Calculated properties

| crystal | symmetry | case | theory | remark | result |
|---|---|---|---|---|---|
| InP (indium(III) phosphide) | F4̄3m | ordered alloy formed by replacing 1 out of every 8 In atoms with Si, In₇SiP₈ (F4̄3m), uncharged cell, pure shear stress on (111) along [112̄], other stresses zero | r2SCAN | - | elastic strain energy per atom at a shear strain of 21% 47.3 meV/atom; elastic strain energy per atom at a shear strain of 24.5% 63.6 meV/atom; elastic strain energy per atom at a shear strain of 28% 81.7 meV/atom; elastic strain energy per atom at a shear strain of 31.5% 101.3 meV/atom; elastic strain energy per atom at a shear strain of 35% 121.5 meV/atom; elastic strain energy per atom at a shear strain of 37.1% 133.9 meV/atom |
| RhSi | P213 | B20 structure, in tension along [100], other stresses relaxed | r2SCAN | - | energy relative to the unstrained structure at 1% tensile strain 0.9 meV/atom; energy relative to the unstrained structure at 2.5% tensile strain 5.1 meV/atom; energy relative to the unstrained structure at 3.8% tensile strain 10.9 meV/atom; energy relative to the unstrained structure at 4.4% tensile strain 14.3 meV/atom; energy relative to the unstrained structure at 5% tensile strain 17.9 meV/atom; energy relative to the unstrained structure at 5.4% tensile strain 20.4 meV/atom |
| TiAl3 | I4/mmm | D022 structure, in shear on (001) along [010], other stresses relaxed | r2SCAN | - | elastic strain energy per atom at a shear strain of 1.4% 1.0 meV/atom; elastic strain energy per atom at a shear strain of 3.5% 6.3 meV/atom; elastic strain energy per atom at a shear strain of 7% 24.8 meV/atom; elastic strain energy per atom at a shear strain of 10.5% 54.8 meV/atom; elastic strain energy per atom at a shear strain of 14% 94.6 meV/atom; elastic strain energy per atom at a shear strain of 17.5% 141.8 meV/atom |
| CoAl (cobalt monoaluminide) | Pm3̄m | strained along the (111) plane normal, no lateral cell relaxation | r2SCAN | run without spin, though a magnetic state lies lower at the highest stress | energy relative to the unstrained structure at 1.2% tensile strain 1.9 meV/atom; energy relative to the unstrained structure at 3% tensile strain 11.8 meV/atom; energy relative to the unstrained structure at 6% tensile strain 43.8 meV/atom; energy relative to the unstrained structure at 9% tensile strain 90.9 meV/atom; energy relative to the unstrained structure at 12% tensile strain 149.0 meV/atom; energy relative to the unstrained structure at 15% tensile strain 214.9 meV/atom |
| ScN (scandium mononitride) | Fm3̄m | fully relaxed (110)[11̄0] shear deformation | r2SCAN | past the first instability in r2SCAN | elastic strain energy per atom at a shear strain of 28% 303.4 meV/atom; elastic strain energy per atom at a shear strain of 31.5% 357.8 meV/atom; elastic strain energy per atom at a shear strain of 35% 410.7 meV/atom |
| Mo (molybdenum) | Im3̄m | ordered alloy formed by replacing 1 out of every 16 Mo atoms with Au, Mo₁₅Au (Pm-3m), neutral cell, [100] uniaxial tension with lateral and shear stresses relaxed | r2SCAN | - | energy relative to the unstrained structure at 12.5% tensile strain 167.4 meV/atom; energy relative to the unstrained structure at 15% tensile strain 214.8 meV/atom |
| PdSi (palladium monosilicide) | Pnma | MnP structure with b < a < c, sheared on the (001) plane in the [010] direction, remaining stresses relaxed to zero | r2SCAN | the structure may change to another form before the highest stress | elastic strain energy per atom at a shear strain of 11.4% 46.4 meV/atom; elastic strain energy per atom at a shear strain of 12.2% 52.4 meV/atom; elastic strain energy per atom at a shear strain of 14% 63.7 meV/atom |
| Si (elemental silicon) | P6₃/mmc | hexagonal-diamond structure, in tension along [2-1-10], other stresses relaxed | r2SCAN | - | energy relative to the unstrained structure at 26.2% tensile strain 465.2 meV/atom |
| Ru (ruthenium metal) | P6₃/mmc | ordered alloy formed by replacing 1 out of every 16 Ru atoms with Mn, charge-neutral Ru₁₅Mn cell with P6̄m2 symmetry, under [0001] uniaxial tensile stress, remaining stresses zero | r2SCAN | - | energy relative to the unstrained structure at 11.2% tensile strain 207.8 meV/atom; energy relative to the unstrained structure at 12.5% tensile strain 245.8 meV/atom; energy relative to the unstrained structure at 15% tensile strain 314.7 meV/atom; energy relative to the unstrained structure at 17.5% tensile strain 380.9 meV/atom |
| TiN (titanium mononitride) | Fm3̄m | strained along the (111) plane normal, no lateral cell relaxation | r2SCAN | past the first instability in r2SCAN | energy relative to the unstrained structure at 12% tensile strain 198.9 meV/atom |
| SnS2 | P-3m1 | 1T polytype, in shear on (0001) along [1-100], other stresses relaxed | r2SCAN+rVV10 | the indices depend on the axes' setting, which may be turned 180° about c from the usual one | elastic strain energy per atom at a shear strain of 8.6% 3.2 meV/atom; elastic strain energy per atom at a shear strain of 9.2% 3.6 meV/atom; elastic strain energy per atom at a shear strain of 10.5% 4.2 meV/atom; elastic strain energy per atom at a shear strain of 14% 5.7 meV/atom |
| CaO (calcia) | Fm3̄m | under uniaxial tension along [110], all other stress components relaxed | r2SCAN | past the first instability in r2SCAN | energy relative to the unstrained structure at 32.5% tensile strain 483.7 meV/atom; energy relative to the unstrained structure at 35% tensile strain 533.9 meV/atom; energy relative to the unstrained structure at 37.5% tensile strain 583.3 meV/atom |